First-principles data

WF6 adsorbed on bare tetragonal W2N(001), of the β-Mo2N type, coverage 0.68 per nm², intact by rev-vdW-DF2 (remark: the same calculation in r2SCAN+rVV10 missed its lab check; partly dissociated, with a bond stretched by over 18%; the surface is metastable, as it has a lower form) → adsorption energy, negative when adsorption is favourable -3.23 eV
O3 on a fluorinated bixbyite In2O3(111) slab with 10.1 surface F per nm², non-dissociative adsorption, θ = 0.56 nm⁻² by RPBE-D3//r²SCAN+rVV10 (remark: not checked against measurements; one of several forms of this termination) → adsorption energy, negative when adsorption is favourable -0.31 eV
SiH2(NEt2)2 adsorbed on bare GaAs(110), non-dissociative adsorption, θ = 0.55 nm⁻² by r²SCAN+rVV10 (remark: this method missed its lab check) → adsorption energy, negative when adsorption is favourable -1.05 eV
(CH3)2NNH2 adsorbed on Ru(0001) precovered with 9.8 CO per nm², 1.02 nm² cell by optB88-vdW//rev-vdW-DF2 (remark: the same calculation in rev-vdW-DF2 missed its lab check on clean surfaces; the layer rearranges into a higher form than its reference, and a lower one may exist) → surface binding energy of the adsorbate, Eb (negative if bound) -1.43 eV, change in E_ads with respect to the pristine surface (positive = less strongly bound) 0.37 eV
Si-terminated HfSi(210) slab with SiF2 adsorbed (bulk axes b < c < a) by rev-vdW-DF2 (remark: this method missed its lab check) → surface binding energy of the adsorbate, Eb (negative if bound) -1.90 eV, formation energy w.r.t. HF(g) + SiH4(g) + H2(g) -3.00 eV
CH3C(CH2)CH3 adsorbed on Mo(110) with an B precoverage of 23.2 nm⁻², in-plane cell area 1.12 nm² by optB88-vdW//rev-vdW-DF2 (remark: the same calculation in rev-vdW-DF2 missed its lab check on clean surfaces) → surface binding energy of the adsorbate, Eb (negative if bound) -1.51 eV, change in E_ads with respect to the pristine surface (positive = less strongly bound) 0.00 eV
adsorbed CH3CH(CH3)OH on Ir(111) with preadsorbed PF3 at 2.9 per nm², in-plane cell area 1.03 nm² by RPBE//rev-vdW-DF2 (remark: the same calculation in rev-vdW-DF2 missed its lab check on clean surfaces) → surface binding energy of the adsorbate, Eb (negative if bound) 0.09 eV, change in E_ads with respect to the pristine surface (positive = less strongly bound) 0.05 eV
Zr(NEtMe)4 adsorbed on bare Ti(0001), non-dissociative adsorption, θ = 0.64 nm⁻² by vdW-DF2 (remark: the same calculation in r2SCAN+rVV10 missed its lab check; at best metastable, as a reacted form is lower in r2SCAN+rVV10) → adsorption energy, negative when adsorption is favourable -2.23 eV
H2 on the Si-terminated (111) surface of NiSi2 precovered with 9.5 Cl/nm², in-plane cell area 1.15 nm² by optB88-vdW//rev-vdW-DF2 (remark: the same calculation in rev-vdW-DF2 missed its lab check on clean surfaces; the surface itself rearranges) → surface binding energy of the adsorbate, Eb (negative if bound) -0.07 eV, change in E_ads with respect to the pristine surface (positive = less strongly bound) -0.01 eV
NH2 adsorbate on Si–H-functionalized α-cristobalite SiO2(101) (Si–H: 4.9 nm⁻²), non-dissociative adsorption, θ = 0.61 nm⁻² by r²SCAN+rVV10 (remark: not checked against measurements; at best metastable, as a reacted form is lower in r2SCAN+rVV10) → adsorption energy, negative when adsorption is favourable -0.14 eV
CH3CHCH2/NiAl(100) (Al-terminated) by r²SCAN+rVV10//rev-vdW-DF2 (remark: the same calculation in rev-vdW-DF2 missed its lab check) → surface binding energy of the adsorbate, Eb (negative if bound) -1.80 eV, formation energy ΔEf with respect to gaseous CH4 and H2 1.36 eV
AsH3 adsorbed on hydroxylated monoclinic HfO2(001), with 7.6 bridging OH per nm², coverage 0.95 per nm², intact by rev-vdW-DF2//r²SCAN+rVV10 (remark: not checked against measurements) → adsorption energy, negative when adsorption is favourable -0.36 eV
CH4 on the fully Ge–H terminated Ge(110) surface, non-dissociative adsorption, θ = 0.74 nm⁻² by ωB97M-V//r²SCAN+rVV10 (remark: not checked against measurements) → adsorption energy, negative when adsorption is favourable -0.12 eV
WCl5 on Si(111) terminated by one CH3 group per surface Si atom, non-dissociative adsorption, θ = 0.87 nm⁻² by RPBE-D3//r²SCAN+rVV10 (remark: not checked against measurements; the gap nearly closes, so it's sensitive to the cell and method) → adsorption energy, negative when adsorption is favourable -0.60 eV
Al(dmap)I2 adsorbed on Al/Cu-terminated θ-CuAl2(101), dmap: 1-dimethylamino-2-propoxide by rev-vdW-DF2 (remark: this method missed its lab check; some starts fell apart, so it may be short-lived) → surface binding energy of the adsorbate, Eb (negative if bound) -1.50 eV, formation energy with respect to solid Al and gas-phase CH4, H2O, NH3, HI and H2 -0.71 eV
AlH2Cl/Ni2Al3(10-11) (Al-terminated) by optB88-vdW//rev-vdW-DF2 (remark: the same calculation in rev-vdW-DF2 missed its lab check) → surface binding energy of the adsorbate, Eb (negative if bound) -2.36 eV, formation energy w.r.t. Al(s) + HCl(g) + H2(g) -2.75 eV
Al(C2H5)3 adsorbed on Al-terminated Al3Ti(110) precovered with 10.0 Cl per nm², 1.4 nm² cell by r²SCAN+rVV10//rev-vdW-DF2 (remark: the same calculation in rev-vdW-DF2 missed its lab check on clean surfaces; the surface itself rearranges; the layer has a lower arrangement that the search missed; may include a further rebuilding of the surface) → surface binding energy of the adsorbate, Eb (negative if bound) -0.80 eV
MoF6/β-Si3N4(0001) (clean surface), non-dissociative adsorption, θ = 0.67 nm⁻² by r²SCAN+rVV10 (remark: not checked against measurements; partly dissociated, with a bond stretched by over 18%; the gap nearly closes, so it's sensitive to the cell and method; the surface is metastable, as it has a lower form; at best metastable, as a reacted form is lower in r2SCAN+rVV10) → adsorption energy, negative when adsorption is favourable -1.80 eV
GeH4 adsorbed on bare hexagonal La2O3(0001), coverage 0.83 per nm², intact by HSE06-D3//r²SCAN+rVV10 (remark: not checked against measurements) → adsorption energy, negative when adsorption is favourable -0.43 eV
H2 adsorbed on the I-precovered (3.3 nm⁻²), Al/Co-terminated CoAl(110) surface, in-plane cell area 0.91 nm² by rev-vdW-DF2 (remark: this method missed its lab check on clean surfaces; an adsorbed state may be short-lived; only a state on top of the layer, and a chemisorbed one may have been missed; it may split as it lands) → surface binding energy of the adsorbate, Eb (negative if bound) -0.06 eV
CoH(PF3)4 adsorbed on Si-terminated CoSi2(111) precovered with 2.7 N(CH3)2 per nm², 1.49 nm² cell by r²SCAN+rVV10//rev-vdW-DF2 (remark: the same calculation in rev-vdW-DF2 missed its lab check on clean surfaces) → surface binding energy of the adsorbate, Eb (negative if bound) -0.93 eV, change in E_ads with respect to the pristine surface (positive = less strongly bound) -0.32 eV
adsorbed CH3C(CH2)OH on Al/Ru-terminated RuAl(110) by optB88-vdW//rev-vdW-DF2 (remark: the same calculation in rev-vdW-DF2 missed its lab check) → surface binding energy of the adsorbate, Eb (negative if bound) -1.31 eV, formation energy w.r.t. CH4(g) + H2O(g) + H2(g) 2.00 eV
SiH2I2 on Co/Si-terminated CoSi(100) with preadsorbed acac (2.6 nm⁻²), 1.56 nm² cell, acac: acetylacetonate by RPBE//rev-vdW-DF2 (remark: the same calculation in rev-vdW-DF2 missed its lab check on clean surfaces; it may split as it lands) → surface binding energy of the adsorbate, Eb (negative if bound) 0.19 eV
EtOH adsorbed on fluorinated rutile GeO2(110), with 5.6 terminal F and 5.6 bridging F per nm², non-dissociative adsorption, θ = 0.93 nm⁻² by rev-vdW-DF2//r²SCAN+rVV10 (remark: not checked against measurements; the gap nearly closes, so it's sensitive to the cell and method; depends on the slab's thickness) → adsorption energy, negative when adsorption is favourable -0.46 eV
atomic Cl on CsCl-type RuSi (110), Ru/Si termination, O precoverage 13.4 nm⁻², in-plane cell area 0.97 nm² by r²SCAN+rVV10//rev-vdW-DF2 (remark: the same calculation in rev-vdW-DF2 missed its lab check on clean surfaces; the surface itself rearranges; the layer rearranges into a higher form than its reference, and a lower one may exist; an adsorbed state may be short-lived; the layer has a lower arrangement that the search missed; may include a further rebuilding of the surface) → surface binding energy of the adsorbate, Eb (negative if bound) -3.34 eV, change in E_ads with respect to the pristine surface (positive = less strongly bound) -0.28 eV
TiF4 on CH3-covered C54 TiSi2(111) (Si-terminated, initially 8.8 CH3/nm²), in-plane cell area 1.36 nm² by optB88-vdW//rev-vdW-DF2 (remark: the same calculation in rev-vdW-DF2 missed its lab check on clean surfaces; the surface itself rearranges; may include a further rebuilding of the surface) → surface binding energy of the adsorbate, Eb (negative if bound) -0.40 eV, change in E_ads with respect to the pristine surface (positive = less strongly bound) -0.09 eV
adsorbed cyclo[CH2CH2CH2CH2CH2CH2CH2CH2] on η2-phase CuAl(001) with Al/Cu termination (lattice axes ordered b < c < a) by optB88-vdW//rev-vdW-DF2 (remark: the same calculation in rev-vdW-DF2 missed its lab check) → surface binding energy of the adsorbate, Eb (negative if bound) -0.71 eV, formation energy ΔEf with respect to gaseous CH4 and H2 4.75 eV
CoCp(CO)2 adsorbed on bare β-Ga2O3(010), coverage 0.73 per nm², intact by HSE06-D3//r²SCAN+rVV10 (remark: not checked against measurements; the surface is metastable, as it has a lower form; a bond of the surface opens) → adsorption energy, negative when adsorption is favourable -2.69 eV
Si2Cl6 on the Si-terminated (110) surface of Mo3Si precovered with 5.9 Br/nm², in-plane cell area 1.35 nm² by optB88-vdW//rev-vdW-DF2 (remark: the same calculation in rev-vdW-DF2 missed its lab check on clean surfaces) → surface binding energy of the adsorbate, Eb (negative if bound) -0.59 eV
PH3/IrO2(110), clean surface, non-dissociative adsorption, θ = 0.83 nm⁻² by vdW-DF2 (remark: the same calculation in r2SCAN+rVV10 missed its lab check; the thin slab distorts; at best metastable, as a reacted form is lower in r2SCAN+rVV10) → adsorption energy, negative when adsorption is favourable -2.08 eV
ScCl3* on Al/Sc-terminated Al3Sc(111) precovered with 8.6 CH3/nm², in-plane cell area 1.16 nm² by r²SCAN+rVV10//rev-vdW-DF2 (remark: the same calculation in rev-vdW-DF2 missed its lab check on clean surfaces; the layer rearranges into a higher form than its reference, and a lower one may exist) → surface binding energy of the adsorbate, Eb (negative if bound) -1.42 eV
Si2Cl6 adsorbed on Si-terminated IrSi(011) (axes b < a < c) precovered with 5.1 F per nm², in-plane cell area 1.57 nm² by rev-vdW-DF2 (remark: this method missed its lab check on clean surfaces) → surface binding energy of the adsorbate, Eb (negative if bound) -0.54 eV, change in E_ads with respect to the pristine surface (positive = less strongly bound) 0.02 eV